Computed values

Task: estimate the LAK result for CsLiTeBr6 [P312, no. 149] (remark: doubtful: it includes the strain energy of another functional's geometry).
Answer: energy of formation -1.22 eV per atom

Q: What does DFT (PBEsol) give for ordered Ga0.2In0.8N [Imm2, no. 44]?
A: The energy of formation is -0.08 eV per atom.

Q: What does rVV10 give for HgGaF4 (mercury gallium fluoride) [P-1, no. 2]?
A: The energy of formation is -2.16 eV per atom.

Q: What does r2SCAN meta-GGA give for Li2ZnBr4 (lithium zinc bromide) [P-42m, no. 111]?
A: The energy of formation is -1.54 eV per atom.

Q: What does r2SCAN meta-GGA give for CdMg3O4 [R-3m]?
A: The energy of formation is -2.50 eV per atom.

Q: What does PET-MAD-S 1.6 (machine-learned potential) give for LuScIn4S8 [C2/m]?
A: The energy of formation is -1.23 eV per atom.

Task: estimate the MACE-MPA-0 (machine-learned potential) result for ZrTa2W3 [P2/m].
Answer: energy of formation 0.04 eV per atom

Q: What does rev-vdW-DF2 give for GeGaAsS [P3m1, no. 156]?
A: The energy of formation is -0.35 eV per atom.

Q: What does DFT-LDA give for Sc2Tl2SSe3 [P3m1]?
A: The energy of formation is -1.31 eV per atom.

Task: estimate the DFT (PBEsol) result for Al4BNAs4 [R3m, no. 160].
Answer: energy of formation -0.24 eV per atom

Task: estimate the DFT (PBEsol) result for NbCoRuSi2 (niobium cobalt ruthenium silicide) [I-4m2, no. 119].
Answer: energy of formation -0.51 eV per atom

Q: What does optB88-vdW give for Rb2KInBr4 (rubidium potassium indium bromide) [P2/m, no. 10]?
A: The energy of formation is -1.81 eV per atom.

Task: estimate the HSE06 hybrid DFT result for Ti2AlC (titanium aluminum carbide) [R-3m, no. 166].
Answer: energy of formation -0.80 eV per atom

Task: estimate the DFT-LDA result for BaZnGa2Al intermetallic [I-4m2, no. 119].
Answer: energy of formation -0.40 eV per atom

Task: estimate the PET-OMat-S (machine-learned potential) result for Hf2Ru3Ni intermetallic [R-3m, no. 166].
Answer: energy of formation -0.39 eV per atom

Task: estimate the SOGGA11 result for CaTiIr intermetallic [P4/nmm, no. 129].
Answer: energy of formation -0.64 eV per atom